1. AlBN2 [Cm], (010) surface, 6.8 Å film: HSE06@PBE VBM depth below vacuum 5.45 eV
2. PbSe [Cmcm], sheet, 3 layers: HSE06@PBE VBM depth below vacuum 4.78 eV
3. Bi3SbSe2Te4 [Pm], sheet, 2 layers: DFT (LDA) (remark: doubtful) VBM depth below vacuum 5.18 eV
4. Ga2AlP2As [Cm], (010) surface, 5.9 Å film: PBE0@PBE VBM depth below vacuum 6.16 eV
5. α-MoTe₂, sheet, layer count 2: DFT (LDA) VBM depth below vacuum 5.00 eV [lab value: MoTe2 (P63/mmc): ionisation energy = 4.9 eV ((0001) face, photoemission)]
6. ordered Hg₀.₅Zn₀.₅Te(112̄0) slab [R3m], slab thickness = 11.1 Å: HSEsol VBM depth below vacuum 5.51 eV
7. ReSSe [P1̄], sheet, layer count 2: PBE+D3(BJ) VBM depth below vacuum 5.21 eV
8. tungsten telluride WTe₂, V_Te⁰ in a sheet, 36-atom supercell: DFT-HSE06 (remark: doubtful) VBM depth below vacuum 5.10 eV
9. Al₂InP₂As(112̄0) slab [P3m1], slab thickness = 6.0 Å: DFT-PBEsol VBM depth below vacuum 5.45 eV
10. Mg₃SSe₂(112̄0) slab [P3m1], slab thickness = 6.2 Å: DFT (LDA) VBM depth below vacuum 6.00 eV
11. AlTaO4 [C2/m], (100) surface, 17.4 Å film: DFT-PBEsol VBM depth below vacuum 7.65 eV
12. wurtzite Si₀.₅Ge₀.₅(112̄0) slab [P6₃mc], 3.9 Å thick hydrogen-passivated film: HSE06@PBE VBM depth below vacuum 5.95 eV
13. ordered In₀.₅Ga₀.₅S [R3m], sheet, layer number N = 1: optB88-vdW (remark: doubtful) VBM depth below vacuum 6.77 eV
14. ordered CdS₀.₈Se₀.₂(112̄0) slab [R3m], slab thickness = 4.2 Å: DFT-r2SCAN VBM depth below vacuum 6.16 eV
15. zinc indium sulfide ZnIn₂S₄, V_Zn⁰ in a sheet, 28-atom supercell: HSEsol (remark: doubtful) VBM depth below vacuum 7.38 eV
16. ordered Sb₂Se₁.₅Te₁.₅(010) slab [C2/m], slab thickness = 4.1 Å: WC VBM depth below vacuum 4.63 eV